DFT results

Compound	System	Theory	Remark	Shortest interfacial Cl-Ta bond, adsorbate Cl to substrate Ta [angstrom]	Largest change in Si-Cl bond length on adsorption [angstrom]	Largest change in Si-C bond length on adsorption [angstrom]
SiMe3Cl adsorbed on bare θ-TaN(0001), ending in Ta	coverage 1.12 per nm², intact	r2SCAN+rVV10	the surface is metastable, as it has a lower form; at best metastable, as a reacted form is lower in r2SCAN+rVV10	2.56	0.199	-0.020